CuAu-type In₀.₅Ga₀.₅As, zinc–tellurium complex (Zn_Ga–Te_As), In and Ga in alternate (001) planes (the real alloy is mostly random), charge 0, atom: Zn with 3 As at 2.43 to 2.44 Å and 1 Te at 2.74 Å, part of the defect
functional: PBEsol ΔSCF on r2SCAN geometries
remark: such values missed their lab check, which had only other elements; one k-point can split like atoms by about 0.3 eV
ΔEB(Zn 2p) relative to Zn_Ga (q = -1): 0.39 eV

initially bare amorphous InGaZnO4, after adsorbing 6.0 HBr per nm², 1.16 nm² cell
functional: r2SCAN+rVV10
remark: a rebuilt layer, which a real surface needn't reach; from a provisional projection; one patch of a glass that a learned potential made
initial-state average ICOHP of the back bonds to O left unbroken, for surface Zn that gains 1 added Br neighbours: -1.80 eV
post-modification mean ICOHP of surviving back bonds to O at surface Zn bonded to 1 added Br: -1.83 eV